DFT results

Compound & Space group & Case & experiment & Functional & Remark & Result \\
\hline
Nb₄RhPt₃ & C2/m & (001) face, top layer Nb, then Pt, Nb and Rh and, on the other side, top layer Pt, then Nb, Pt, Nb and Rh & - & r2SCAN & - & mean specific surface energy 2.66 J/m2; isotropic part of the mean tensile surface stress 2.1 N/m \\
zircon-type hafnium silicate & - & complex of a boron substitutional on silicon and an yttrium substitutional on hafnium & - & HSE06 & - & spin magnetic moment in the 0 charge state 0 μB; spin magnetic moment in the -1 charge state 1 μB; spin magnetic moment in the -2 charge state 0 μB \\
silver(II) fluorosulfate (AgS₂O₆F₂) & P2₁/c & neutral missing oxygen atom, lattice site 4e, (x, y, z) = (0.15, 0.12, 0.91), at the O-rich chemical potential & - & r2SCAN & - & unrelaxed formation energy E_f 2.46 eV; change in total magnetization -2 μB \\
diamond-cubic germanium & - & indium–vacancy pair & - & HSE06 & another spin is within 0.1 eV & spin magnetic moment in the -1 charge state 0 μB \\
Fe7Co & R-3m & (11-20) surface, ending in Fe7Co over Fe7Co & - & r2SCAN & - & m_loc of the uppermost Fe sites 2.97 μB; m_loc of the uppermost Co sites 1.95 μB \\
β-zinc diphosphide & P2₁/c & germanium substitutional on phosphorus, at (0.08, 0.74, 0.89), Wyckoff 4e, for the growth condition that minimizes the defect's E_f & - & r2SCAN with HSE06 band edges & further charges may be stable & formation energy with the Fermi level at midgap 0.90 eV \\
boron nitride (BN) & F4̄3m & - & cohesive energy = 6.8 eV per atom (zincblende), density = 3.49 g/cm³ (cubic, polycrystal, compact pressed at 2440 C, no residual graphitic BN, water immersion) & r2SCAN & - & energy above hull (E_hull) 59 meV atom⁻¹; E_coh 6.81 eV per atom; density ρ 3.50 g/cc \\
SrTe3O8 & P42/m & N on O's site, site 4j at 0.32 0.95 0 & - & r2SCAN with HSE06 band edges & further charges may be stable & (+3/0) CTL above the VBM 1.11 eV; (+3/0) CTL below the CBM 2.62 eV; (0/−1) CTL above the VBM 1.38 eV; (0/−1) CTL below the CBM 2.34 eV \\